When NiAg2In (P3m1) is calculated with RPBE, the lowest optical phonon at the zone centre (negative if imaginary) is 51.25 cm⁻¹.
We ran r²SCAN on Ti2V4TaNbSi8 (Amm2) (remark: doubtful: it relaxed to a cell whose proportions differ from the given one's by over 8%) and found that its density of states within about 0.4 eV of the Fermi level is 0.585 states/eV per atom.
When Gd6Pt13Al4 (Im-3m) is calculated with PBE+U, the lattice constant a is 9.590 Å.
We ran r2SCAN+D3(BJ) on Bi2Sb2S3Te3 (R3m) ((001)-plane biaxial strain: +3%, cell clamped out of plane) (remark: doubtful: the k-points may have missed a band edge, or a crossing of bands) and found that its mean electron effective mass is 0.42 electron masses.
When HfZrSi2O8 (I-4m2) is calculated with HSE06, the computed band gap is 6.49 eV.
When ZrTi3Si2Ge2 (Pm) ((001)-plane biaxial strain: -1.5%, cell clamped out of plane) is calculated with revPBE, the density of states within about 0.2 eV of the Fermi level is 0.372 states/eV per atom.
When YSc2N3 (C2/m) (biaxially strained by +1% in the (100) plane) is calculated with GGA-PBE, the lattice constant a is 17.03 Å, the lattice constant b is 3.321 Å, the lattice constant c is 5.754 Å, the density is 4.788 g/cm³, the mean distance to the nearest neighbour is 2.303 Å and the shortest distance from Sc to its first shell of neighbours is 2.286 Å.
When Ge4SSe2Te (Pm) is calculated with GLLB-SC (remark: doubtful: the k-points may have missed a band edge, or a crossing of bands), the mean electron effective mass is 0.29 electron masses.
When RuAl3 (P4/mmm) is calculated with GGA-PBEsol, the density of states within about 0.2 eV of the Fermi level is 0.303 states/eV per atom.
When HfTi2NbO8 (Imm2) is calculated with HSE06, the largest spin moment on one atom is 0.454 μB.
When LuTiGe (P4/nmm) is calculated with GGA-PBEsol, the volume is 19.3 Å³ per atom.
When SnCdO2 (P4mm) (P = 1 GPa) is calculated with GGA-PBEsol (remark: doubtful: the average over energy may be far from the value at the Fermi level itself, and can even change the other way), the density of states within about 0.4 eV of the Fermi level is 0.306 states/eV per atom.
When V4TiCN4 (P3m1) is calculated with GGA-PBE, the net magnetic moment is 0.08 μB per atom.
When HgRuPBi (R3m) is calculated with LDA (remark: doubtful: it includes the strain energy of another functional's geometry), the formation energy is 0.11 eV per atom.
We ran PET-OMAD-S (machine-learned potential) on Cu5AuSn2 (Amm2) (remark: without LO-TO splitting) and found that its highest zone-center phonon frequency is 209 cm⁻¹.
We ran PET-MAD-S 1.6 (machine-learned potential) on TiHf (Pmm2) and found that its formation energy is 0.01 eV per atom.
When Sc3PbC (Pm-3m) is calculated with GGA-PBE, the volume is 18.9 Å³ per atom.
When NbAl (C2/m) is calculated with GGA-PBEsol, the mean distance from the Nb site to its 12 nearest neighbours is 2.871 Å.
We ran GGA-PBE on Pr3Mn7C2 (P-3m1) and found that its volume is 15.0 Å³ per atom.
We ran AM05 on GeSb2Se2Te2 (I-4m2) and found that its formation energy is -0.06 eV per atom.
We ran GGA-PBE on KCuH3 (Pm-3m) and found that its volume is 10.4 Å³ per atom.
We ran GGA-PBEsol on YScO3 (P63/mmc) and found that its computed smallest direct gap is 3.194 eV.
We ran GGA-PBEsol on CdSnPSb (R3m) and found that its density of states within about 0.2 eV of the Fermi level is 0.375 states/eV per atom.
When SrRuO3 (I4/mcm) (uniaxially strained by +1.2% along [100]) is calculated with WC, the density of states within about 0.2 eV of the Fermi level is 0.547 states/eV per atom, the spin polarisation near the Fermi level is -19.44 % and the largest spin moment on one atom is 1.046 μB. Measurements on unstrained SrRuO3 (perovskite, Pnma) find an ordered moment of 1.4 μB (for Ru, neutron diffraction).